Computed values

DFT-r2SCAN gives a gallium vacancy near the interface of SiO2 with the (1-100) surface of GaN (in GaN, 4.3 Å from interface 2, bonded to 4 N atoms) (remark: one site in one model; a metastable level in HSE06; the defect moves or rebonds away from this site; the same calculation in HSE06 missed its lab check) an energy of the +1/0 transition level relative to the valence-band edge of GaN of 0.02 eV.
DFT-r2SCAN gives interstitial O near the interface of Al2SiO5 on GaN(0001) (1.3 Å into the amorphous Al2SiO5 from interface 2, the N face, (000-1), of GaN against Al2SiO5, bonded to 2 Al + 1 Si at charge +2, bonded to 3 Al at charge -2) (remark: one site in one model; a metastable level in HSE06; the glass itself may hold the carrier; includes a wider rearrangement of the stack; its depth differs with its charge; the same calculation in HSE06 missed its lab check) an energy of the -1/-2 transition level relative to the valence-band edge of GaN of 0.27 eV.
TASK gives an N vacancy near the interface of pseudomorphic Al0.5Ga0.5N on GaN(0001) (1.5 Å into the Al0.5Ga0.5N from interface 2, the N face, (000-1), of GaN against Al0.5Ga0.5N, at a site bonded to 2 Al + 2 Ga) (remark: one site in one model; one charge is only metastable; the same calculation in HSE06 missed its lab check) an energy of the +3/+2 transition level relative to the valence-band edge of GaN of -0.04 eV, an energy of the +3/+1 transition level relative to the valence-band edge of GaN of -0.14 eV and an energy of the +2/+1 transition level relative to the valence-band edge of GaN of -0.24 eV.
DFT-HSE06 gives O on N's site with added H near the interface of Si3N4 on the polar faces of GaN (1.4 Å into the GaN from interface 1, the Ga face, (0001), of GaN against Si3N4) (remark: one site in one model; one charge is only metastable; includes a wider rearrangement of the stack; its depth differs with its charge; this method missed its lab check) an energy of the +2/+1 transition level relative to the valence-band edge of GaN of 4.56 eV.